Au₆PdTi (space group No. 12) / DFT-r2SCAN / density of states within about 0.4 eV of the Fermi level 0.550 states/eV per atom
Pt5Se9Te (space group P1), Bi substituting for Pt (site 5 of 5), 1 in 10 / DFT-r2SCAN / density of states within about 0.4 eV of the Fermi level 0.205 states/eV per atom
RuTiSr₃O₇ (space group No. 107) / DFT-HSE06 (remark: doubtful: the run may have ended in a false, metastable or unconverged electronic or spin state) / density of states within about 0.4 eV of the Fermi level 0.084 states/eV per atom / spin polarisation near the Fermi level -99.70 %
GaNiMgSr (space group No. 160), neutral nickel on the magnesium site (Ni(Mg)), 32-atom simulation cell / DFT-r2SCAN / density of states within about 0.4 eV of the Fermi level 0.610 states/eV per atom